| compound | space group | system | method | remark | upper limit of the stable charge-state range [e] | lowest value of q among the stable charge states [e] |
|---|---|---|---|---|---|---|
| luzonite Ga3AlAs4 | P-43m | Ge on Ga's site, an ordered alloy | r²SCAN with HSE06 band edges | this method missed its lab check | 1 | 0.00 |